{"formula": "Ca6Mg2N", "sg": "Fm-3m", "xc": "r2SCAN+D4", "remark": "doubtful: it includes the strain energy of another functional's geometry", "enthalpy of formation [eV per atom]": -0.35}
{"formula": "tetragonal ZrMo₃C₄", "sg": "#139", "xc": "r2SCAN+D3(BJ)-ATM", "enthalpy of formation [eV per atom]": -0.18}
{"formula": "orthorhombic W₃V", "sg": "#65", "xc": "HSE06", "enthalpy of formation [eV per atom]": -0.06}
{"formula": "monoclinic Be₂Zn₂SeS₃", "sg": "#5", "xc": "HSE06", "remark": "doubtful: it includes the strain energy of another functional's geometry", "enthalpy of formation [eV per atom]": -1.02}
{"formula": "TaTiMn", "sg": "Imma", "xc": "PET-OMat-S (machine-learned potential)", "enthalpy of formation [eV per atom]": -0.21}
{"formula": "Hf8In", "sg": "I4/mmm", "xc": "GGA-PBEsol", "enthalpy of formation [eV per atom]": -0.07}
{"formula": "CdHg3S4", "sg": "I-42m", "xc": "PET-OMat-S+D3(BJ) (machine-learned potential)", "enthalpy of formation [eV per atom]": -0.31}
{"formula": "orthorhombic MoPt", "sg": "#38", "xc": "LDA", "remark": "doubtful: it includes the strain energy of another functional's geometry", "enthalpy of formation [eV per atom]": -0.29}